Task: estimate the r2SCAN result for MgFeCr4O8 in Imm2 (+1.5% uniaxial strain along [100], other dimensions held).
Answer: largest spin moment on one atom 3.574 μB

Q: What does PBE+D4 give for MgCdS2 in R-3m (-2.4% uniaxial strain along [11-20])?
A: The calculated band gap is 1.29 eV.